## perovskite ScVO₃
r2SCAN+U results
swelling on filling with Li: 9.6 %
mean voltage on filling with Li: 0.55 V
energy above rivals once filled with Li: 137 meV per atom
mean binding energy of Li in the voids: 0.55 eV

## orthorhombic CaVO3 in Pnma
r2SCAN+U results
swelling on filling with Li: 13.7 %
mean voltage on filling with Li: 0.83 V
energy above rivals once filled with Li: 160 meV per atom
Li atoms taken up per formula unit: 1
mean binding energy of Li in the voids: 0.83 eV

## orthorhombic SrV₂O₅ in Pmmn
r2SCAN+U results
swelling on filling with Li: -3.9 %
mean voltage on filling with Li: 1.38 V
energy above rivals once filled with Li: 69 meV per atom
Li atoms taken up per formula unit: 2
mean binding energy of Li in the voids: 1.38 eV

## Magnéli phase V₇O₁₃
r2SCAN+U results
swelling on filling with Li: 1.6 %
mean voltage on filling with Li: 2.22 V
energy above rivals once filled with Li: 20 meV per atom
Li atoms taken up per formula unit: 0.5
mean binding energy of Li in the voids: 2.22 eV